Simulation summary

fluorinated m-HfO₂(1̄11) with 18.3 F/nm², reaction Hf(NMe2)3* + F* + HNMe2(g) → Hf(NMe2)4* + HF(g) at a top Hf atom (originally bonded to 6 F; already out on the surface, 6.3 Å from its lattice site), reconstructed surface, 1.31 nm² cell | r2SCAN+rVV10 (remark: not checked against measurements; includes a rearrangement of the surface; the surface has many rebuilt forms, and lower ones may exist; the surface is metastable, as it has a lower form) | reaction energy of the ligand's uptake: 0.74 eV
glassy ZrF₄, reaction ZrH3* + F* + H2(g) → ZrH4* + HF(g) at a top Zr atom (originally bonded to 6 F), 1.39 nm² supercell | rev-vdW-DF2//r2SCAN+rVV10 (remark: not checked against measurements; one site of one small amorphous model) | reaction energy of the ligand's uptake: 2.02 eV